Mo2TeSSe2 (R3m), 1 + 1 superlattice; PET-MAD-S 1.6+D3(BJ) (machine-learned potential); enthalpy of formation -0.69 eV atom⁻¹